Computed values

Task: estimate the DLPNO-CCSD(T)/CBS//B3LYP-D4 plus ωB97M-V/SMD solvation result for the reaction of H3O⁺(aq) with the Al2O3 model cluster Al(OH)2(H2O)-OAl(OH)2(H2O) that hydrolyzes the Al–O bond (1 M etchant, +3 explicit H2O, hydrolytic cleavage) (remark: this method missed its lab check; includes the metal's uptake of water; the metal may hold too few waters; forms with a further bridge, which can be much lower, were left out).
Answer: Gibbs energy of the reactant complex relative to the separated reactants (25 °C) -41.9 kJ/mol, Gibbs energy of the transition state relative to the separated reactants (Al-O breaks, 25 °C) 16.5 kJ/mol and Gibbs energy of the product complex relative to the separated reactants (25 °C) -1.2 kJ/mol

Task: estimate the r2SCAN+rVV10 result for Ce on W's site in 2H-WSe2 in P63/mmc (remark: the spin is unsure).
Answer: unpaired electrons (charge -1) 1, unpaired electrons (charge -2) 0.0 and local moment on the Ce atom (charge -1, in its PAW sphere) 0.11 μB

Q: What does rev-vdW-DF2 give for CH2CO(ads) → CH2C(ads) + O(ads) on the Rh(211) surface (remark: not checked against measurements)?
A: The reaction energy (each species adsorbed separately) is -0.23 eV.

Q: What does PBEsol give for Sb interstitial migration in 4H-silicon carbide (path: the lowest for long-range travel within one plane, charge +3) (remark: not checked against measurements)?
A: The migration barrier is 3.43 eV.

Task: estimate the transition-state theory with Eckart tunneling on PW6B95-D3(BJ)//ωB97X-D3(BJ) result for the formation of RuH(dmbd)(NH2)(CO)2 by gas-phase oxidative addition of NH3 to Ru(dmbd)(CO)2 (dmbd: 2,3-dimethylbutadiene) (remark: the same calculation in ωB97M-V missed its lab check on rates; may be far slower at low pressure).
Answer: log10 of the rate constant in cm³ molecule⁻¹ s⁻¹ (100 °C, high-pressure limit) -26.7, log10 of the rate constant in cm³ molecule⁻¹ s⁻¹ (200 °C, high-pressure limit) -24.0, log10 of the rate constant in cm³ molecule⁻¹ s⁻¹ (300 °C, high-pressure limit) -22.2 and log10 of the rate constant in cm³ molecule⁻¹ s⁻¹ (400 °C, high-pressure limit) -20.9

Q: What does r2SCAN-D4//ωB97X-D3(BJ) give for the gas-phase dissociative ionization e⁻ + InH(OMe)2 → InH(OMe) + OCH3⁺ (rearranged) + 2 e⁻ (remark: not checked against measurements)?
A: The thermochemical threshold energy at 0 K is 10.29 eV.

Q: What does HSE06 give for a W dopant on a Ga site (W_Ga) in InGaZnO4 (IGZO) in P2/m (ordered cation distribution, stable (not metastable) configuration for each charge state) (remark: not checked against measurements)?
A: The change in formation energy at a hydrostatic volume change of -1.5% (charge +3, Fermi level at the valence band top) is 269 meV, the change in formation energy at a hydrostatic volume change of +1.5% (charge +3, Fermi level at the valence band top) is -264 meV, the change in formation energy at -2% biaxial strain in the (001) plane (charge +3, Fermi level at the valence band top) is -188 meV, the change in formation energy at +2% biaxial strain in the (001) plane (charge +3, Fermi level at the valence band top) is 153 meV, the change in formation energy at -1% strain under uniaxial stress along [100] (charge +3, Fermi level at the valence band top) is 2 meV and the change in formation energy at +1% strain under uniaxial stress along [100] (charge +3, Fermi level at the valence band top) is -8 meV.

Q: What does PBEsol ΔSCF on r2SCAN+rVV10 geometries give for a Si atom (in Cl2HSi; bonded to H and 2 Cl, and to 3 Cu of the surface) of reacted SiHCl3 (split into Cl2HSi (on Cu) and Cl (on Cu)) on clean Cu(111) surface (adsorbed at a surface density of 1.14 × 10¹⁴ per cm²) (remark: its lab check passed, but had no case like this; other products may be lower)?
A: The core-level Si 2p3/2 binding energy (from the Fermi level, calibrated to one measured line) is 100.83 eV.

Task: estimate the PBEsol on HSE06 geometries result for an interstitial O atom (O_i) in β-silicon nitride (charge +1, spin 1/2, about C1 symmetry, nucleus: Si with 4 N at 1.69 to 1.80 Å, 1.8 Å from the atom with the most spin, the lower in isotropic coupling's size of 2 such) (remark: the isotropic part lacks core polarization).
Answer: isotropic ²⁹Si hyperfine coupling a 10.3 MHz and axial ²⁹Si hyperfine coupling b (A∥ = a + 2b) -0.70 MHz

Task: estimate the TASK on r2SCAN geometries result for InAs (F-43m) with C on 1.56% of the As sites (2.8×10²⁰ cm⁻³) (periodic array of neutral dopants, at the undoped r2SCAN+rVV10 lattice, no spin-orbit coupling) (remark: the same calculation in HSE06 missed its lab check).
Answer: theoretical change in the band gap (undoped host with as many holes in jellium) 0.006 eV, rise of the absorption edge (undoped host with as many holes in jellium) 0.251 eV, optical effective mass (undoped host with as many holes in jellium) 0.452 m_e and unscreened plasma energy (undoped host with as many holes in jellium) 0.920 eV

Task: estimate the LDA result for a 4-layer-thick WS2 sheet with an AbA-BcB-CaC-AbA stacking arrangement (site letters run upward, anions uppercase, doped between two symmetric gate electrodes, Fermi statistics at 300 K, nuclei fixed, step = V_above − V_below with each vacuum potential extrapolated to mid-height between the outermost atoms) (remark: the same calculation in r2SCAN+rVV10 missed its lab check).
Answer: electrostatic potential step with 3×10¹³ holes per cm² -105.3 mV, electrostatic potential step with 1×10¹³ holes per cm² -182.3 mV, electrostatic potential step with 0.3×10¹³ holes per cm² -220.2 mV, electrostatic potential step with no carriers -238.3 mV, electrostatic potential step with 0.3×10¹³ electrons per cm² -212.2 mV and electrostatic potential step with 1×10¹³ electrons per cm² -159.7 mV

Q: What does r2SCAN+rVV10 give for the band of the antisymmetric B-H stretch of BH2 bonded to two Ge (one mode per cell) at the reacting site after the step BH3(g) → BH2* + H* (at the two atoms of one dimer (bare Ge and bare Ge)) on clean Si(001)-(2×1) surface (A_cell = 2.4 nm²) (remark: not checked against measurements; this method's intensities are noisy on Si and Ge, and weak ones by twofold or more; the product may have lower forms)?
A: The infrared intensity (per cell, field normal to the surface) is 0.1 km/mol.

Q: What does r2SCAN-D4//PBE0-D3(BJ) give for the gas-phase reaction IrBr3 + H2 → IrHBr2 + HBr (remark: not checked against measurements; a ground state's spin is unsure)?
A: The reaction enthalpy at 298 K is 6.3 kJ/mol.

Q: What does r2SCAN+rVV10 give for HfO2 (polar orthorhombic Pca2₁) doped with Sc on 6.25% of the cation sublattice and charge-balanced by vacancies on 1.56% of O sites (-3% biaxially strained (001) film, disorder represented by a single Hf30Sc2O63 SQS, concerted polarization flip, polar and spacer layers exchanging roles)?
A: The mean travel of the anions relative to the cations is 0.577 Å and the effective charge of an anion over its travel is -2.05 e.

Task: estimate the rev-vdW-DF2 result for CH3CHO(ads) → CH3CO(ads) + H(ads) on the W(110) surface (remark: this method missed its lab check).
Answer: activation barrier from the adsorbed reactant 0.23 eV and energy of the transition state relative to the gas-phase reactant -1.98 eV

Task: estimate the r2SCAN+rVV10 result for tetragonal (P42/nmc) Hf0.5Zr0.5O2 with Al on 6.25% of the cation sites, compensating vacancies on 1.56% of the O sites and uncompensated vacancies on 1.56% of the O sites (stress-free, one quasi-random Hf15Zr15Al2O62 cell) (remark: this method missed its lab check).
Answer: energy relative to the polar Pca21 phase 22.2 meV per formula unit

Task: estimate the r²SCAN result for chlorine displaced off-center from the molybdenum lattice site in Mo5Si3 (pentamolybdenum trisilicide) in I4/mcm (Mo site, Wyckoff 4b).
Answer: relaxation volume (192-site supercell) 3.1 Å³, distance from the defect atom to the nearest Mo atom 2.38 Å, displacement of the Cl defect atom from the center of its site 0.90 Å and Bader charge of the Cl defect atom -0.80 e

Task: estimate the r²SCAN result for HfO2 (polar orthorhombic Pca2₁) doped with Fe on 6.25% of the cation sublattice and charge-balanced by vacancies on 1.56% of O sites (relaxed lattice parameters and positions (zero stress), one Hf30Fe2O63 SQS, no configurational averaging) (remark: not checked against measurements).
Answer: Hill bulk modulus 192 GPa and Hill shear modulus 104 GPa

Q: What does r2SCAN + a Boltzmann size-effect model give for Ni2Si (dinickel silicide) in Pnma ((010) single crystal, transport along [100], fully diffuse surface scattering (p = 0)) (remark: not checked against measurements; its bulk resistivity comes from a calculation that missed its lab check)?
A: The square-wire resistivity at 295 K (5 nm wide) is 34.9 μΩ cm, the square-wire resistivity at 295 K (10 nm wide) is 26.3 μΩ cm and the square-wire resistivity at 295 K (20 nm wide) is 21.7 μΩ cm.

Q: What does ωB97M-V//ωB97X-D3(BJ) give for the gas-phase dissociative electron attachment e⁻ + Zr(NEtMe)2 → Zr(NEtMe) + NEtMe⁻ (remark: not checked against measurements; a ground state's spin is unsure; spin-contaminated)?
A: The thermochemical threshold energy at 0 K is 3.21 eV.

Task: estimate the rev-vdW-DF2 result for the conversion of adsorbed CH2C(CH)N and adsorbed oxygen into adsorbed CHC(CH)N and adsorbed OH on Mo(111).
Answer: C-H distance in the transition state (breaking bond) 1.40 Å, H-O distance in the transition state (forming bond) 1.30 Å, magnitude of the transition state's imaginary frequency (rigid slab) 1583 cm-1, net Bader charge on the adsorbate in the transition state -2.74 e and zero-point correction to the forward barrier -0.15 eV

Q: What does scalar-relativistic MP2 give for the boron–cesium neutral-atom pair in isolation (energy: CM frame, scattering: classical, potential: repulsive part, state: lowest found) (remark: not checked against measurements; the basis may hold a barely bound electron too tightly)?
A: The momentum-transfer cross section (at 1000 eV) is 0.742 Å² and the momentum-transfer cross section (at 3000 eV) is 0.309 Å².

Q: What does r2SCAN+rVV10 give for the reaction Ru(EtCp)* + H2 → RuH* + EtCpH on O-Ru(EtCp)* on amorphous Al2O3 (7.2 OH nm⁻²) formed from Ru(EtCp)2 and O-H* by EtCpH elimination (slab cell with a surface area of 1.11 nm²) (remark: a structure isn't fully relaxed; one patch of a glass that a learned potential made; the reference surface relaxed to a lower form; the slab has a lower form)?
A: The Bader charge of the reacting Ru atom at the transition state is 0.81 e.

Task: estimate the r²SCAN result for a Zn atom (bonded to 4 O; 3.84 Å from the defect) at an O vacancy holding one H (charge +1; as H on metal; the missing O was bonded to 2 In and 2 Ga; nearest metals Ga at 2.1 Å, In at 2.2 Å, In at 2.2 Å, Ga at 2.4 Å and In at 3.5 Å) in a-In–Ga–Zn–O with cation ratio In:Ga:Zn = 3:2:1 (remark: such values missed their lab check; a learned potential made the glass).
Answer: quadrupole coupling C_Q of ⁶⁷Zn 18.3 MHz and field-gradient asymmetry η 0.53